Calculated properties

At the MACE-MPA-0 (machine-learned potential) level, Nb5Zn (Cmmm) (remark: without LO-TO splitting) shows a highest optical phonon frequency at Γ of 216 cm^-1.

At the LDA level, Al2NP (P-4m2) (uniaxial strain ∥ [100]: -2.4%) shows a ΔE vs. the undeformed cell of 3.293 meV per atom, a uniaxial stress (tension positive) of -2.956 GPa, a direction-averaged Drude plasma frequency of 2.207 eV and a direction-averaged ρλ of 50.42 10⁻¹⁶ Ω m².